{"formula": "WMo2 intermetallic", "sg": "Fmmm", "case": "(010) face, 9.0 Å thick layer", "xc": "PBE", "γ_surf [J m-2]": 2.94}
{"formula": "silver subfluoride (Ag2F)", "case": "(11-20) face, 4.4 Å thick layer", "xc": "PET-MAD-S 1.6 (machine-learned potential)", "γ_surf [J m-2]": 0.78}
{"formula": "rocksalt cesium chloride", "sg": "Fm-3m", "case": "(001) face, 14.2 Å thick layer", "xc": "rVV10", "remark": "doubtful: it includes the strain energy of another functional's geometry", "γ_surf [J m-2]": 0.18}
{"formula": "Y2AlSi2 (yttrium aluminum silicide)", "sg": "Immm", "case": "(100) face, 8.2 Å thick layer", "xc": "PBEsol", "remark": "doubtful: it includes the strain energy of another functional's geometry", "γ_surf [J m-2]": 1.65}
{"formula": "Sc2Pt3Si2 (scandium platinum silicide)", "sg": "Pbam", "case": "(010) face, 13.0 Å thick layer", "xc": "MACE-MPA-0 (machine-learned potential)", "γ_surf [J m-2]": 1.54}
{"formula": "TiNbRu4Al2 intermetallic", "sg": "R-3m", "case": "(11-20) face, 4.3 Å thick layer", "xc": "SevenNet-l3i5 (machine-learned potential)", "γ_surf [J m-2]": 2.34}
{"formula": "TiMoCo intermetallic", "sg": "Ima2", "case": "(010) face, 8.8 Å thick layer", "xc": "MACE-MPA-0 (machine-learned potential)", "γ_surf [J m-2]": 2.56}
{"formula": "Ga3Al2As5", "sg": "Imm2", "case": "(100) surface, 4.1 Å film", "xc": "PBE", "γ_surf [J m-2]": 0.50}
{"formula": "dicalcium nitride", "sg": "R-3m", "case": "(11-20) face, 3.6 Å thick layer", "xc": "PET-MAD-S 1.6 (machine-learned potential)", "γ_surf [J m-2]": 0.69}
{"formula": "HfZrIn2 intermetallic", "sg": "P21/m", "case": "(010) face, 4.1 Å thick layer", "xc": "LDA", "remark": "doubtful: it includes the strain energy of another functional's geometry", "γ_surf [J m-2]": 1.55}
{"formula": "thallium hexachlorostannate", "sg": "Fm-3m", "case": "(111) face, 5.9 Å thick layer", "xc": "RPBE", "remark": "doubtful: it includes the strain energy of another functional's geometry", "γ_surf [J m-2]": 0.00}
{"formula": "In2GaAl2Sb5", "sg": "Imm2", "case": "(100) surface, 4.5 Å film", "xc": "PBEsol", "remark": "doubtful: it includes the strain energy of another functional's geometry", "γ_surf [J m-2]": 0.48}
{"formula": "TaW3 intermetallic", "sg": "Cmmm", "case": "(010) face, 6.8 Å thick layer", "xc": "EAM (force field)", "γ_surf [J m-2]": 2.40}
{"formula": "PtIr", "sg": "R-3m", "case": "(11-20) surface, 6.9 Å film", "xc": "PET-OMAD-S (machine-learned potential)", "γ_surf [J m-2]": 2.60}
{"formula": "NbTiGe2 (niobium titanium germanide)", "sg": "Cmmm", "case": "(010) face, 4.8 Å thick layer", "xc": "PBE", "γ_surf [J m-2]": 0.93}
{"formula": "RbGdSe2 (rubidium gadolinium selenide)", "sg": "R-3m", "case": "(11-20) face, 8.4 Å thick layer", "xc": "PBEsol", "γ_surf [J m-2]": 0.56}